With MS1, we obtain for magnesium selenide (MgSe) (Cm, #8) a hole effective mass (harmonic mean over directions) of 0.646 m_e.
With DFT (PBEsol), we obtain for tolovkite (IrSbS) (P213) a hole effective mass (harmonic mean over directions) of 0.460 m_e.
Calculations on Mg3Sc2SiO8 (Cm, #8) with SCAN+rVV10 yield a hole effective mass (harmonic mean over directions) of 2.174 m_e.
With DFT (LDA), we obtain for an ultrathin sheet of SbSeCl (R-3m, #166) (thickness of 5 layers) a hole effective mass (harmonic mean over directions) of 6.665 m_e.
With DFT (LDA), we obtain for MgHg2ZnSe4 (I-42m) (remark: doubtful: the gap is so narrow that the bands may be inverted) a hole effective mass (harmonic mean over directions) of 0.075 m_e.
With DFT (PBEsol), we obtain for Ba2PN3 (P-1) (remark: doubtful) a hole effective mass (harmonic mean over directions) of 1.514 m_e.
With r2SCAN+rVV10, we obtain for Ge2Bi2S5 (P-3m1, #164) a hole effective mass (harmonic mean over directions) of 0.371 m_e.
With DFT (PBEsol), we obtain for ordered K1.75Li0.25O (P-43m, #215) a hole effective mass (harmonic mean over directions) of 3.865 m_e and a highest zone-center phonon frequency of the computed cell of 333.8 1/cm.